OH-terminated α-cristobalite SiO2(101) bearing 4.9 single Si–OH groups per square nanometer, C atom (in a molecule with no bond to the surface; bonded to 2 H and 2 C; C-C 1.52 Å) of intact adsorbed butanal, coverage 0.61 per nm² / HSE06 ΔSCF on r2SCAN+rVV10 geometries (remark: its lab check passed, but had no case like this; at best metastable, as a reacted form is lower) / C 1s binding energy (referenced to the vacuum level of the adsorbate-free surface, calibrated to one measured line) 290.79 eV
1 ML H(fcc)/Ru(0001), C atom (in C4HF6; bonded to H and 2 C, and to Ru of the surface) of reacted hexafluorobutadiene (turned into C4HF6 (with H from the slab, on Ru)), coverage 0.99 per nm² / RPBE ΔSCF on r2SCAN+rVV10 geometries (remark: its lab check passed, but had no case like this; other products may be lower) / binding energy of the C 1s photoemission line (zero at the Fermi level, calibrated using one measured line) 284.15 eV
β-Si3N4(0001) with 6.0 F and 6.0 NH per nm², C atom (in CH3; bonded to 3 H, and to Si of the surface) of reacted AlMe2(OiPr) (split into C4H10AlFO (with F from the slab, on F) and CH3 (on Si)), coverage 0.67 per nm² / HSE06 ΔSCF on r2SCAN+rVV10 geometries (remark: its lab check passed, but had no case like this; other products may be lower) / C 1s binding energy (referenced to the vacuum level of the adsorbate-free surface, calibrated to one measured line) 289.24 eV
OH-terminated m-HfO2(-111) (terminal OH: 2.3 nm⁻², bridging OH: 2.3 nm⁻²), C atom (in C6H15HfN2; bonded to 3 H and N; one of 2 alike) of the adsorbed product of the step O-Hf(NEtMe)3* → O-Hf(NEtMe)(NMeCHMe)* + HNEtMe (earlier: Hf(NEtMe)4 binds at O-H and loses NEtMe as HNEtMe), coverage 0.76 per nm² / PBEsol ΔSCF on r2SCAN+rVV10 geometries (remark: its lab check passed, but had no case like this; the product may have lower forms) / C 1s binding energy (referenced to the vacuum level of the adsorbate-free surface, calibrated to one measured line) 290.49 eV
bare Mo(110), C atom (bonded to 2 H, C and S) of intact adsorbed BuSH, coverage 0.89 per nm² / r2SCAN ΔSCF on r2SCAN+rVV10 geometries (remark: its lab check passed, but had no case like this; at best metastable, as a reacted form is lower) / binding energy of the C 1s photoemission line (zero at the Fermi level, calibrated using one measured line) 285.11 eV
pristine α-Al2O3(0001), C atom (bonded to 2 H, C and Ga; one of 2 alike) of intact adsorbed GaEt3, coverage 0.73 per nm² / PBEsol ΔSCF on r2SCAN+rVV10 geometries (remark: its lab check passed, but had no case like this; at best metastable, as a reacted form is lower) / C 1s binding energy (referenced to the vacuum level of the adsorbate-free surface, calibrated to one measured line) 289.31 eV
pristine iridium (111) substrate, C atom (in C6H18HfN3; bonded to 3 H and N; C-N 1.47 Å; one of 5 alike) of the adsorbed product of the step Hf(NMe2)4 → Hf(NMe2)3* + NMe2*, coverage 0.98 per nm² / r2SCAN ΔSCF on r2SCAN+rVV10 geometries (remark: its lab check passed, but had no case like this; the product may have lower forms) / binding energy of the C 1s photoemission line (zero at the Fermi level, calibrated using one measured line) 285.30 eV
fully oxygen-covered TiN(111), with the O adatoms extending the N sublattice and a third of them carrying H, C atom (bonded to 3 C) of intact adsorbed benzaldehyde, coverage 1.08 per nm² / PBEsol ΔSCF on r2SCAN+rVV10 geometries (remark: its lab check passed, but had no case like this; an idealized termination; a bond of the surface opens) / binding energy of the C 1s photoemission line (zero at the Fermi level, calibrated using one measured line) 284.79 eV
clean RuAl(110) surface, C atom (bonded to 3 H and C) of intact adsorbed BuSH, coverage 1.00 per nm² / r2SCAN ΔSCF on r2SCAN+rVV10 geometries (remark: its lab check passed, but had no case like this; at best metastable, as a reacted form is lower) / binding energy of the C 1s photoemission line (zero at the Fermi level, calibrated using one measured line) 284.55 eV
a-InGaZnO4 (6.9 OH/nm²), C atom (in C6H15O3Si; bonded to 2 H, O and C; C-O 1.44 Å, C-C 1.52 Å) of the adsorbed product of the step O-H* + Si(OEt)4 → O-Si(OEt)3* + EtOH, coverage 0.86 per nm² / PBEsol ΔSCF on r2SCAN+rVV10 geometries (remark: its lab check passed, but had no case like this; one small patch, and a learned potential made the glass; the surface is metastable, as it has a lower form; the product may have lower forms) / C 1s binding energy (referenced to the vacuum level of the adsorbate-free surface, calibrated to one measured line) 290.99 eV